Q: What does DFT-r2SCAN give for SnIn<sub>4</sub>Ag [Fddd]?
A: The unscreened Drude plasma frequency ħω_p is 7.27 eV, the minimum Drude plasma frequency over polarization directions is 6.94 eV, the lowest plasmon excitation energy is 11.22 eV, the −ε<sub>1</sub>/ε<sub>2</sub> at 633 nm is 2.0, the fraction of incident sunlight absorbed by an opaque specimen is 13 % and the daylight transmission at 10 nm thickness is 15 %.

Q: What does DFT-r2SCAN give for SnZnNb<sub>14</sub> [P4/mmm]?
A: The unscreened Drude plasma frequency ħω_p is 4.33 eV, the minimum Drude plasma frequency over polarization directions is 4.25 eV, the lowest plasmon excitation energy is 20.45 eV, the −ε<sub>1</sub>/ε<sub>2</sub> at 633 nm is 0.31, the fraction of incident sunlight absorbed by an opaque specimen is 34 % and the daylight transmission at 10 nm thickness is 19 %.